Relaxed structures from a DFT study of these cases:
- the Ir-O pair (Ir on Cu's site and interstitial O) in Cu (Fm-3m); 108-site supercell
- Ir on Cu's site in Cu (Fm-3m); 108-site supercell
- interstitial O in Cu (Fm-3m); 108-site supercell

They can include metastable forms, forms that only their symmetry keeps from distorting, and reference structures, such as a clean host or a free molecule. Many lattices were held, and may come from another functional. Learned potentials proposed many of the starting structures, and made any amorphous part.

A supercell with Ir in place of Cu and interstitial O (107 Cu, 1 Ir and 1 O atoms), relaxed in r2SCAN:
109
Lattice="0 0 10.7158 10.7158 0 0 0 10.7158 0" pbc="T T T"
Cu 1.786 0 1.788
Cu 5.163 0 1.762
Cu 9.125 0 1.762
Cu 0.035 1.82 1.79
Cu 3.537 1.82 1.79
Cu 7.144 1.981 1.762
Cu 1.786 3.588 1.789
Cu 5.324 3.607 1.79
Cu 8.964 3.607 1.79
Cu 0.016 5.358 1.789
Cu 3.556 5.358 1.789
Cu 7.144 5.358 1.788
Cu 1.786 7.128 1.789
Cu 5.324 7.109 1.79
Cu 8.964 7.109 1.79
Cu 7.144 8.735 1.762
Cu 0.035 8.896 1.79
Cu 3.537 8.896 1.79
O 7.144 0 1.952
Cu 0.023 0 3.597
Cu 3.549 0 3.597
Cu 1.786 1.799 3.587
Cu 5.334 1.81 3.6
Cu 8.954 1.81 3.6
Cu 0.012 3.584 3.583
Cu 3.56 3.584 3.583
Cu 7.144 3.595 3.597
Cu 1.786 5.358 3.579
Cu 5.345 5.358 3.587
Cu 8.943 5.358 3.587
Cu 0.012 7.132 3.583
Cu 3.56 7.132 3.583
Cu 7.144 7.121 3.597
Cu 1.786 8.917 3.587
Cu 5.334 8.906 3.6
Cu 8.954 8.906 3.6
Cu 7.144 0 3.871
Cu 1.786 0 5.36
Cu 5.303 0 5.412
Cu 8.985 0 5.412
Cu 0.015 1.8 5.368
Cu 3.557 1.8 5.368
Cu 7.144 1.841 5.412
Cu 1.786 3.582 5.36
Cu 5.344 3.586 5.368
Cu 8.944 3.586 5.368
Cu 0.01 5.358 5.36
Cu 3.562 5.358 5.36
Cu 7.144 5.358 5.36
Cu 1.786 7.133 5.36
Cu 5.344 7.129 5.368
Cu 8.944 7.129 5.368
Cu 0.015 8.916 5.368
Cu 3.557 8.916 5.368
Cu 7.144 8.875 5.412
Cu 0.031 0 7.144
Cu 3.541 0 7.144
Cu 7.144 0 7.134
Cu 1.786 1.8 7.136
Cu 5.333 1.811 7.142
Cu 8.954 1.811 7.142
Cu 0.013 3.585 7.138
Cu 3.559 3.585 7.138
Cu 7.144 3.603 7.144
Cu 1.786 5.358 7.137
Cu 5.344 5.358 7.136
Cu 8.944 5.358 7.136
Cu 0.013 7.131 7.138
Cu 3.559 7.131 7.138
Cu 7.144 7.113 7.144
Cu 1.786 8.915 7.136
Cu 5.333 8.905 7.142
Cu 8.954 8.905 7.142
Cu 1.786 0 8.916
Cu 5.311 0 8.872
Cu 8.977 0 8.872
Cu 0.023 1.803 8.912
Cu 3.549 1.803 8.912
Cu 7.144 1.833 8.872
Cu 1.786 3.586 8.917
Cu 5.341 3.594 8.912
Cu 8.947 3.594 8.912
Cu 0.014 5.358 8.917
Cu 3.558 5.358 8.917
Cu 7.144 5.358 8.916
Cu 1.786 7.13 8.917
Cu 5.341 7.121 8.912
Cu 8.947 7.121 8.912
Cu 0.023 8.913 8.912
Cu 3.549 8.913 8.912
Cu 7.144 8.883 8.872
Ir 7.144 0 10.584
Cu 0.041 0 10.682
Cu 3.531 0 10.682
Cu 1.786 1.805 10.703
Cu 5.312 1.832 10.689
Cu 8.975 1.832 10.689
Cu 0.015 3.587 10.703
Cu 3.557 3.587 10.703
Cu 7.144 3.613 10.682
Cu 1.786 5.358 10.709
Cu 5.339 5.358 10.703
Cu 8.948 5.358 10.703
Cu 0.015 7.129 10.703
Cu 3.557 7.129 10.703
Cu 7.144 7.103 10.682
Cu 1.786 8.911 10.703
Cu 5.312 8.884 10.689
Cu 8.975 8.884 10.689

A supercell with Ir in place of Cu and interstitial O (107 Cu, 1 Ir and 1 O atoms), relaxed in r2SCAN:
109
Lattice="0 0 10.7158 10.7158 0 0 0 10.7158 0" pbc="T T T"
Cu 1.815 0.029 1.79
Cu 5.31 0.025 1.81
Cu 8.96 0.185 1.816
Cu 0.04 1.825 1.791
Cu 3.564 1.804 1.792
Cu 7.119 1.834 1.81
Cu 1.8 3.577 1.789
Cu 5.34 3.58 1.792
Cu 8.936 3.582 1.792
Cu 0.033 5.329 1.79
Cu 3.566 5.344 1.789
Cu 7.115 5.329 1.79
Cu 8.933 6.958 1.789
Cu 1.815 7.111 1.79
Cu 5.319 7.104 1.791
Cu 0.185 8.927 1.789
Cu 3.562 8.924 1.792
Cu 6.959 8.9 1.816
O 8.94 8.92 1.796
Cu 0.028 0.026 3.599
Cu 3.566 0.014 3.591
Cu 7.121 0.023 3.605
Cu 1.797 1.801 3.586
Cu 5.342 1.802 3.591
Cu 8.935 1.825 3.612
Cu 0.017 3.575 3.589
Cu 3.569 3.575 3.581
Cu 7.13 3.577 3.591
Cu 1.797 5.347 3.584
Cu 5.343 5.347 3.586
Cu 8.934 5.329 3.604
Cu 0.026 7.117 3.598
Cu 3.569 7.127 3.589
Cu 7.118 7.116 3.599
Cu 1.815 8.926 3.604
Cu 5.319 8.925 3.612
Cu 8.933 8.927 3.757
Cu 1.795 0.009 5.367
Cu 5.343 0.011 5.371
Cu 8.933 0.029 5.387
Cu 0.014 1.801 5.369
Cu 3.567 1.799 5.364
Cu 7.133 1.801 5.371
Cu 1.793 3.575 5.365
Cu 5.345 3.577 5.364
Cu 8.933 3.577 5.372
Cu 0.012 5.347 5.368
Cu 7.135 5.348 5.367
Cu 3.569 5.351 5.365
Cu 1.797 7.131 5.368
Cu 5.343 7.13 5.369
Cu 8.934 7.111 5.386
Cu 0.033 8.926 5.386
Cu 3.566 8.926 5.372
Cu 7.115 8.926 5.387
Cu 0.019 0.014 7.138
Cu 3.565 0.008 7.137
Cu 7.13 0.013 7.138
Cu 1.792 1.799 7.139
Cu 5.341 1.802 7.131
Cu 8.936 1.804 7.136
Cu 0.01 3.575 7.141
Cu 3.567 3.577 7.139
Cu 7.136 3.579 7.137
Cu 8.933 5.344 7.138
Cu 1.793 5.351 7.141
Cu 5.345 5.352 7.139
Cu 0.017 7.127 7.141
Cu 3.569 7.134 7.141
Cu 7.13 7.125 7.138
Cu 1.8 8.926 7.138
Cu 5.34 8.924 7.136
Cu 8.936 8.924 7.134
Cu 1.799 0.011 8.915
Cu 5.32 0.01 8.892
Cu 8.954 0.025 8.882
Cu 0.019 1.802 8.914
Cu 3.559 1.802 8.913
Cu 7.134 1.824 8.892
Cu 1.792 3.577 8.917
Cu 5.341 3.585 8.913
Cu 8.936 3.58 8.912
Cu 0.014 5.347 8.915
Cu 7.133 5.345 8.915
Cu 3.567 5.352 8.917
Cu 1.797 7.13 8.915
Cu 5.342 7.125 8.914
Cu 8.935 7.104 8.891
Cu 0.04 8.925 8.891
Cu 3.564 8.924 8.912
Cu 7.119 8.905 8.882
Cu 8.96 8.9 10.531
Cu 0.033 0.023 10.693
Cu 3.566 0.013 10.702
Ir 7.118 0.026 10.69
Cu 1.799 1.801 10.705
Cu 5.32 1.824 10.706
Cu 8.954 1.834 10.691
Cu 0.019 3.577 10.702
Cu 3.565 3.579 10.708
Cu 7.13 3.578 10.702
Cu 1.795 5.348 10.707
Cu 5.343 5.345 10.705
Cu 8.933 5.329 10.687
Cu 0.028 7.116 10.69
Cu 3.566 7.125 10.702
Cu 7.121 7.111 10.693
Cu 1.815 8.926 10.687
Cu 5.31 8.905 10.691

A supercell with Ir in place of Cu and interstitial O (107 Cu, 1 Ir and 1 O atoms), relaxed in r2SCAN:
109
Lattice="0 0 10.7158 10.7158 0 0 0 10.7158 0" pbc="T T T"
Ir 7.184 0 0.024
Cu 10.692 0 0.035
Cu 1.76 1.811 0.027
Cu 5.363 1.825 0.02
Cu 8.955 1.829 0.012
Cu 3.57 3.601 0.029
Cu 7.153 3.592 0.008
Cu 10.71 3.593 0.01
Cu 1.777 5.358 0.014
Cu 5.365 5.358 0.013
Cu 8.931 5.358 0.007
Cu 3.57 7.115 0.029
Cu 7.153 7.124 0.008
Cu 10.71 7.123 0.01
Cu 1.76 8.904 0.027
Cu 5.363 8.891 0.02
Cu 8.955 8.887 0.012
Cu 3.568 0 0.197
Cu 1.753 0 1.824
Cu 5.37 0 1.838
Cu 8.964 0 1.835
Cu 3.565 1.821 1.823
Cu 7.16 1.819 1.82
Cu 10.712 1.804 1.806
Cu 1.777 3.588 1.802
Cu 5.363 3.589 1.801
Cu 8.936 3.59 1.799
Cu 3.569 5.358 1.802
Cu 7.15 5.358 1.795
Cu 10.712 5.358 1.799
Cu 1.777 7.128 1.802
Cu 5.363 7.127 1.801
Cu 8.936 7.126 1.799
Cu 3.565 8.895 1.823
Cu 7.16 8.897 1.82
Cu 10.712 8.912 1.806
Cu 3.568 0 3.578
Cu 7.16 0 3.58
Cu 10.714 0 3.586
Cu 1.774 1.803 3.579
Cu 5.366 1.805 3.578
Cu 8.938 1.803 3.582
Cu 3.569 3.588 3.578
Cu 7.15 3.587 3.576
Cu 10.712 3.585 3.577
Cu 1.78 5.358 3.576
Cu 5.359 5.358 3.575
Cu 8.932 5.358 3.576
Cu 3.569 7.128 3.578
Cu 7.15 7.128 3.576
Cu 10.712 7.131 3.577
Cu 1.774 8.913 3.579
Cu 5.366 8.91 3.578
Cu 8.938 8.913 3.582
Cu 1.765 0 5.338
Cu 5.387 0 5.327
Cu 8.933 0 5.339
Cu 3.569 1.817 5.334
Cu 7.156 1.802 5.343
Cu 10.71 1.803 5.349
Cu 1.777 3.586 5.35
Cu 5.363 3.589 5.346
Cu 8.932 3.587 5.35
Cu 3.568 5.358 5.348
Cu 1.777 7.13 5.35
Cu 5.363 7.127 5.346
Cu 8.932 7.129 5.35
Cu 3.569 8.899 5.334
Cu 7.156 8.914 5.343
Cu 10.71 8.913 5.349
Cu 7.149 5.358 5.351
Cu 10.71 5.358 5.351
Cu 3.589 0 6.972
Cu 7.18 0 7.098
Cu 10.686 0 7.1
Cu 1.763 1.81 7.118
Cu 5.378 1.818 7.108
Cu 8.934 1.807 7.12
Cu 3.569 3.603 7.115
Cu 7.153 3.588 7.13
Cu 10.707 3.588 7.131
Cu 1.773 5.358 7.131
Cu 5.365 5.358 7.128
Cu 8.931 5.358 7.132
Cu 3.569 7.113 7.115
Cu 7.153 7.128 7.13
Cu 10.707 7.128 7.131
Cu 1.763 8.906 7.118
Cu 5.378 8.898 7.108
Cu 8.934 8.909 7.12
Cu 1.578 0 8.922
O 3.532 0 8.949
Cu 5.502 0 8.871
Cu 8.964 0 8.9
Cu 7.171 1.828 8.906
Cu 10.692 1.829 8.924
Cu 3.564 1.967 8.923
Cu 1.757 3.606 8.928
Cu 5.38 3.604 8.925
Cu 8.93 3.595 8.923
Cu 3.569 5.358 8.928
Cu 7.152 5.358 8.926
Cu 10.704 5.358 8.926
Cu 1.757 7.11 8.928
Cu 5.38 7.112 8.925
Cu 8.93 7.121 8.923
Cu 3.564 8.749 8.923
Cu 7.171 8.887 8.906
Cu 10.692 8.887 8.924
